According to PBE0-D3(BJ), gaseous ZrPhCl3 has a distance from the central Zr to the ligand C atom of 2.168 Å, a distance from the central Zr to the ligand Cl atom of 2.331 Å, an IAO net atomic charge on the central zirconium atom of 1.30 e and a Q<sub>Bader</sub> of the central Zr of 2.32 e. According to DD-r²SCAN, the (H<sub>i</sub> + O<sub>i</sub>) complex in α-quartz silica (P3<sub>2</sub>21) (total spin moment of 1 μB in the 0 charge state and 0 μB in the -1 charge state, with a metastable structure in the -1 charge state) has an acceptor ionization energy (-/0) of 4.82 eV and a (-/0) defect level below the bottom of the conduction band of 5.76 eV. According to PBE0-D3(BJ)/SMD//B3LYP-D4 with no outer waters, the aqueous conversion of [Zr(NO3)(OH)(H2O)5]²⁺ (dodecahedral, singlet, ligand bound by 2 O) to [Zr(NO3)(OH)(H2O)6]²⁺ (dodecahedral, singlet, ligand bound by 1 O) (balanced by liquid water; ligand, in any protonation state: nitrate) (remark: not checked against measurements) has a change in standard Gibbs free energy at 25 °C of 16.1 kJ/mol. At the scalar-relativistic MP2 level, an isolated pair of neutral Ru and Bi atoms (lowest electronic state found, head-on collision, by centre-of-mass energy) (remark: not checked against measurements; lacks spin-orbit coupling, which matters here) shows a r<sub>min</sub>(E = 1 eV) of 1.958 Å, a r<sub>min</sub>(E = 3 eV) of 1.887 Å, a r<sub>min</sub>(E = 10 eV) of 1.733 Å and a r<sub>min</sub>(E = 30 eV) of 1.532 Å. According to HSE06 + transition-state theory with a kT/h prefactor, a silicon dangling bond with three carbon back bonds near the interface between SiO<sub>2</sub> and the polar surfaces of 4H-SiC (0.8 Å into the 4H-SiC from interface 1, the Si face, (0001), of 4H-SiC against SiO2, total charge 0, reaction: Si• + H2 → Si-H + H) (remark: one path at one site in one model; the released atom ends up bonded, not free; this method missed its lab check) has an order of magnitude, log10(k/s⁻¹), of the forward rate with zero-point vibrational energy correction at 125 °C of 2.2, an order of magnitude, log10(k/s⁻¹), of the forward rate with zero-point vibrational energy correction at 400 °C of 6.8, a log10(k<sub>rev</sub>/s⁻¹) with zero-point energy correction at 125 °C of -10.9 and a log10(k<sub>rev</sub>/s⁻¹) with zero-point energy correction at 400 °C of -1.0. According to ωB97M-V/C-PCM//B3LYP-D4, the HF<sub>2</sub>⁻-induced cleavage in water of the Si-Cl bond of Si(OSiH<sub>3</sub>)<sub>2</sub>(OH)-Cl (a model cluster for SiO<sub>2</sub> containing Cl residues) (direct reaction in 1 M etchant without forming an adduct, 3 extra explicit solvent waters) (remark: this method missed its lab check; the change with temperature is unreliable) has a log10 k (Eyring, per bond, k in s⁻¹, 80 °C, 1 M etchant) of 6.0. According to transition-state theory on HSE06-D3(BJ)//r²SCAN+rVV10, the reaction Ru(PhEt)(Et-chd·H)* + H2 → RuH(PhEt)(Et-chd·H)* + H* (with that H on an atom that held the fragment) on Cu2O(100) with 5.6 bridging OH per nm² (a model of copper's native oxide), carrying the product of O-H* + Ru(PhEt)(Et-chd) → O-Ru(PhEt)(Et-chd·H)* (1.43 nm² supercell, gas pressure 10 Pa) (remark: not checked against measurements; a lower path may exist; with estimated vibrations) has a log10 of the first-order rate constant for reaction of the adsorbed species, in s⁻¹, at 250 °C of -1.0. At the DFT-r2SCAN level, an O atom (bonded to 2 Ga and 1 Zn; 2.63 Å from the defect) at an O vacancy holding one H (charge -1; as H on metal; the missing O was bonded to 3 Ga; nearest metals Ga at 1.8 Å, Ga at 2.4 Å, Ga at 2.5 Å, Ga at 2.6 Å and Zn at 3.0 Å) in amorphous Ga-Zn oxide (Ga:Zn = 2:1) (remark: not checked against measurements; a learned potential made the glass; metals trap two of the electrons, and in HSE06 such forms are almost never as stable as charge +1; without the cell's charged background, about 0.2 eV higher per unit of positive charge; with the core hole its sign may differ) shows an initial-state ΔBE(O 1s) vs. the O mean in the defect-free film of -1.14 eV and an initial-state contribution to the O 1s binding energy shift, referenced to the same atom with no defect present of -0.20 eV. According to r²SCAN+rVV10, CH<sub>4</sub> on a clean germanium (100) surface, p(2×2) reconstruction with asymmetric (buckled) dimers (molecular adsorption, coverage 0.78 nm⁻²) has a shortest adsorbate-surface C(ads)···Ge(surf) contact (non-bonded) of 3.26 Å and a largest change in C-H bond length on adsorption of 0.002 Å. According to r²SCAN + a Boltzmann size-effect model, tetragonal CaNi<sub>2</sub>P<sub>2</sub> (I4/mmm) ((100) single crystal, in-plane transport perpendicular to [010], fully diffuse surface scattering (p = 0)) (remark: not checked against measurements; its bulk resistivity comes from a calculation that missed its lab check) has a 295 K resistivity of a square nanowire, 5 nm × 5 nm cross-section of 27.1 μΩ-cm, a 295 K resistivity of a square nanowire, 10 nm × 10 nm cross-section of 18.0 μΩ-cm and a 295 K resistivity of a square nanowire, 20 nm × 20 nm cross-section of 13.4 μΩ-cm. According to RPBE on rescaled PBEsol geometries, the (2 2 -1) facet of cubic nickel monoaluminide (Pm-3m) (unreconstructed stepped surface with (110) terraces, edge termination ranked second in stability by PBEsol at midpoint chemical potentials, minimum coordination number 7 (on Ni), Al-deficient by 0.5 atoms per period vs. bulk and terraces) (remark: not checked against measurements) has a work function Φ of 4.47 eV. At the one-shot HSE06 on r²SCAN+rVV10 orbitals and geometries level, a freestanding Hf<sub>0.5</sub>Zr<sub>0.5</sub>O<sub>2</sub> membrane with (010) faces and 6 cation layers, derived from the antipolar orthorhombic Pbca polymorph (orientation given for a 10.0 Å × 5.2 Å × 5.1 Å cell, alternating hafnium and zirconium planes, biaxial strain ε = +3%, bare surfaces) (remark: not checked against measurements; it may have no barrier to the lower form; only metastable; the k-mesh can miss a band edge) shows an ionization energy (IE) on the side with the higher vacuum energy of 9.01 eV, an ionisation energy I measured to the lower of the slab's two vacuum levels of 8.60 eV, an E<sub>EA</sub> on the high-vacuum-level side of the film of 4.02 eV, an E<sub>vac</sub> − E<sub>CBM</sub> on the side where the vacuum level is lower of 3.61 eV and a calculated band gap E<sub>g</sub> (counting any surface states) of 4.99 eV. At the rev-vdW-DF2 level, the reaction Ti(N(CH3)2)2(C2H5)Cl* → Ti(N(CH3)2)2Cl* + C2H5* on Al-terminated Al3Ti(110) shows a breaking Ti-C bond distance at the TS of 2.69 Å, a magnitude of the TS imaginary frequency with the slab atoms held fixed of 74 cm⁻¹, a net Bader charge of the adsorbate at the transition state of -1.33 e and a ΔE<sub>ZPE</sub>‡ for the forward reaction of -0.06 eV. At the binary-encounter-Bethe (BEB) theory on Hartree-Fock orbitals with an ωB97M-V threshold level, gaseous In(Me-amd) (name: (N,N'-dimethylacetamidinato)indium) (remark: not checked against measurements) shows an electron-impact ionization rate constant (Maxwellian EEDF, T<sub>e</sub> = 2 eV) of 1.2e-15 m³/s, an electron-impact ionization rate constant (Maxwellian EEDF, T<sub>e</sub> = 3 eV) of 6.5e-15 m³/s, an electron-impact ionization rate constant (Maxwellian EEDF, T<sub>e</sub> = 5 eV) of 3.1e-14 m³/s and an electron-impact ionization rate constant (Maxwellian EEDF, T<sub>e</sub> = 10 eV) of 1.4e-13 m³/s. According to HSE06 + one-dimensional multiphonon theory, the point defect Ru<sub>Hf</sub> in monoclinic hafnium oxide (P2<sub>1</sub>/c) (total spin moment of 1 μB in the -3 charge state and 0 μB in the -4 charge state, with a metastable structure in the -3 charge state) (remark: one charge is never the lowest (negative U); a lower electronic state was found; the carrier changes its orbital on the way; one vibration describes it poorly; the repulsion is overstated; such values missed their lab check badly, and real capture can be far faster) has an electron capture cross section by direct multiphonon emission at room temperature for the defect in charge state -3 of 4.9e-24 cm², an electron capture cross section by direct multiphonon emission at 450 K for the defect in charge state -3 of 3.5e-22 cm², an electron trapping coefficient at room temperature via direct multiphonon emission, trap charge state -3 prior to capture of 4.6e-17 cm³/s and a thermal activation energy of σ<sub>n</sub> near 300 K, electron capture at q = -3 of 0.31 eV. According to r²SCAN+rVV10, the reaction HfCp2Cl2 → Hf(C5H5)Cl2* + C5H5* (HfCp2Cl2 = dichlorobis(cyclopentadienyl)hafnium) on pristine Pt(111) (surface cell area 1.07 nm²) (remark: this method missed its lab check on barriers; its electronic state is in doubt; the saddle covers only part of the step; the saddle may be that of another motion) has a ΔE<sub>TS</sub> (vs. separated reactants) of -1.18 eV. According to PBE0-D3(BJ)/SMD//B3LYP-D4 with no outer waters, the aqueous conversion of [CrO2(O2)(H2O)] (roughly trigonal bipyramidal, singlet, ligand bound by 2 O) to [CrO2(O2)(H2O)2] (trigonal prismatic, singlet, ligand bound by 2 O) (balanced by liquid water; ligand, in any protonation state: peroxide) (remark: not checked against measurements) has a change in standard Gibbs free energy at 25 °C of 32.3 kJ/mol. According to DFT-r2SCAN, an In atom (with a share of the trapped electrons; neighbours O at 2.13, 2.15 and 2.16 Å; nearest metal Zn at 2.51 Å; 2.85 Å from the defect) at interstitial H (charge -1; as a hydroxyl; nearest metals Ga at 2.4 Å, In at 2.5 Å, Zn at 2.7 Å, In at 2.9 Å and In at 3.0 Å) in amorphous InGaZnO4 of low density (4.75 g/cm³) (remark: not checked against measurements; a learned potential made the glass; metals trap two of the electrons, and in HSE06 such forms are almost never as stable as charge +1; without the cell's charged background, about 0.2 eV higher per unit of positive charge; with the core hole its sign may differ) has an initial-state ΔBE(In 1s) vs. the In mean in the defect-free film of -0.16 eV and an initial-state contribution to the In 1s binding energy shift, referenced to the same atom with no defect present of 0.40 eV. According to HSE06-D3(BJ)//r²SCAN+rVV10, the reaction SnCl4 → SnCl3* + Cl* on dimerized Si(100)-(2×1) surface saturated with one H atom per dimer atom (surface cell area 1.18 nm²) (remark: r2SCAN+rVV10 missed its lab check on barriers) has an activation barrier relative to the adsorbed state of 1.77 eV and a ΔE<sub>TS</sub> (vs. separated reactants) of 1.20 eV. At the RPBE + dilute-defect thermodynamics level, titanium antisite on the silicon site paired with silicon interstitial in hexagonal pentatitanium trisilicide (P6<sub>3</sub>/mcm) (most stable of the geometries considered) (remark: not checked against measurements) shows an Arrhenius formation energy at 300 °C at exact stoichiometry of 2.50 eV, an Arrhenius formation energy at 300 °C in Si-rich material (0.2 at.% excess Si) of 3.37 eV and an Arrhenius formation energy at 300 °C in Ti-rich material (0.2 at.% excess Ti) of 1.95 eV. At the B3LYP-D4/C-PCM level, the aqueous oxidation of the Si-H bond of Si(SiH3)3-H (a cluster model of silicon) by H2O2 with HF (3 additional explicit water molecules, 1 M preassociated etchant, single-step oxidation) (remark: this method missed its lab check; B3LYP-D4 and ωB97M-V disagree, so the saddle may be misplaced) shows a G(top) − G(bottom) at 25 °C for the two points that set the ωB97M-V barrier of 121.1 kJ/mol. At the DFT-r2SCAN level, a Zn atom (with a share of the trapped electrons; neighbours O at 2.00, 2.11 and 2.21 Å; nearest metal Zn at 2.50 Å; 1.53 Å from the defect) at an O vacancy (charge 0; the missing O was bonded to 1 Ga and 3 Zn; nearest metals Zn at 1.5 Å, Zn at 1.6 Å, Zn at 1.9 Å, Ga at 2.6 Å and Zn at 3.1 Å) in amorphous oxide with a metal composition of In:Ga:Zn = 1:3:6 (remark: not checked against measurements; a learned potential made the glass; includes a lasting rearrangement of the glass; with the core hole its sign may differ) shows an initial-state ΔBE(Zn 1s) vs. the Zn mean in the defect-free film of 0.96 eV and an initial-state contribution to the Zn 1s binding energy shift, referenced to the same atom with no defect present of 0.89 eV. According to RPBE ΔSCF on r²SCAN+rVV10 geometries, an O atom (in OH; bonded to H, and to 3 Mo of the surface) of the adsorbed product of the step H2O → OH* + H* (H2O dissociates at a bond to H) on Mo(110) surface with a 1/2 ML (2×1) oxygen overlayer in threefold sites (adsorption density 0.89 nm⁻²) (remark: the product may have lower forms) has an O 1s binding energy (referenced to the Fermi level, calibrated to one measured line) of 532.09 eV. According to binary-encounter-Bethe (BEB) theory on Hartree-Fock orbitals with an ωB97M-V threshold, gaseous MoF5(SMe) (name: pentafluoro(methanethiolato)molybdenum) (remark: not checked against measurements; Hartree-Fock's electronic state may differ from DFT's) has a σ<sub>max</sub> (total electron-impact ionization) of 13.2 Å² and an electron energy at the ionization cross section maximum of 104 eV.